DFT results

Compound, Space group, Case, lab value, Theory, Result
SnC (tin carbide), P6_3mc, "vanadium incorporated on the Sn sublattice (site 2 of 2), biaxial ε∥ = +0.8% on (0001), 6.25% V", -, PBEsol, computed widest band gap in the vicinity of the Fermi level 0.672 eV; computed ε(lowest unoccupied) − ε(highest occupied) 0.000 eV
ScCu2InO4, P-3m1, "neutral antisite Sc on the In sublattice, 32-atom supercell at -1% (0001) epitaxial strain", -, HSE06, computed widest band gap in the vicinity of the Fermi level 2.398 eV; computed ε(lowest unoccupied) − ε(highest occupied) 2.398 eV
MgZnO2, R-3m, "neutral vacancy on the O sublattice (next to 6 Mg), 32-atom simulation cell", Mg0.5Zn0.5O (alloy): band gap 4.5 eV (film), PBEsol, computed widest band gap in the vicinity of the Fermi level 0.648 eV; computed ε(lowest unoccupied) − ε(highest occupied) 0.272 eV
CdZnW2O8, P2, "N incorporated on the O sublattice (site 2 of 4), 6.25% N substitution", -, PBE, computed widest band gap in the vicinity of the Fermi level 1.762 eV; computed ε(lowest unoccupied) − ε(highest occupied) 0.756 eV
ScInN2, P-3m1, "neutral vacancy on the N sublattice (next to 6 Sc), 36-atom simulation cell", -, revPBE, computed widest band gap in the vicinity of the Fermi level 0.488 eV; computed ε(lowest unoccupied) − ε(highest occupied) 0.000 eV
spinel MgRh2O4, -, "neutral vacancy on the O sublattice, 28-atom simulation cell", -, HSE06@PBE, computed widest band gap in the vicinity of the Fermi level 2.387 eV; computed ε(lowest unoccupied) − ε(highest occupied) 2.387 eV
InAl2P2As, P3m1, -, -, HSE06@PBE, computed widest band gap in the vicinity of the Fermi level 1.421 eV; computed ε(lowest unoccupied) − ε(highest occupied) 1.421 eV
willemite-II silicon nitride, -, -, "Si3N4 (γ, spinel, Fd-3m): band gap 5.05 eV", HSE06, computed widest band gap in the vicinity of the Fermi level 5.534 eV; computed ε(lowest unoccupied) − ε(highest occupied) 5.534 eV
SiGe, Cm, -, "Si0.5Ge0.5 (alloy, amorphous): optical gap 1.43 eV (film, hydrogenated a-Si,Ge:H, about 50 at.% Ge, magnetron sputtered, Tauc plot)", mBJ, computed widest band gap in the vicinity of the Fermi level 1.160 eV; computed ε(lowest unoccupied) − ε(highest occupied) 1.160 eV
α-quartz GeO2, P3121, -, "band gap 6.6 eV (hexagonal, quartz type)", HSE06@PBE, computed widest band gap in the vicinity of the Fermi level 5.276 eV; computed ε(lowest unoccupied) − ε(highest occupied) 5.276 eV
Ta3NbN4O4, Cm, -, -, HSE06, computed widest band gap in the vicinity of the Fermi level 3.150 eV; computed ε(lowest unoccupied) − ε(highest occupied) 3.150 eV
GaBP2, P-4m2, "Mg incorporated on the Ga sublattice, sublattice concentration 1/8", -, rev-vdW-DF2, computed widest band gap in the vicinity of the Fermi level 0.313 eV; computed ε(lowest unoccupied) − ε(highest occupied) 0.000 eV
WMoSe2Te2, P-6m2, -, -, HSE03, computed widest band gap in the vicinity of the Fermi level 0.470 eV; computed ε(lowest unoccupied) − ε(highest occupied) 0.470 eV
Al2O3 (aluminium oxide), Pnnm, -, Al2O3 (phase not stated): band gap 9.0 eV (approximate), HSE06@PBE, computed widest band gap in the vicinity of the Fermi level 5.140 eV; computed ε(lowest unoccupied) − ε(highest occupied) 5.140 eV
B-Ta2O5, C2/c, "N substituting for O (site 2 of 3), 5% N", undoped Ta2O5 (phase not stated): band gap 3.9 eV, HSE06@PBE, computed widest band gap in the vicinity of the Fermi level 2.362 eV; computed ε(lowest unoccupied) − ε(highest occupied) 1.340 eV; total magnetization of the cell 1 μ_B; maximum site-projected spin moment 0.244 μ_B
W2SSe3, P-1, "neutral Se-on-S antisite, 24-atom cell", -, r2SCAN, computed widest band gap in the vicinity of the Fermi level 1.073 eV; computed ε(lowest unoccupied) − ε(highest occupied) 1.073 eV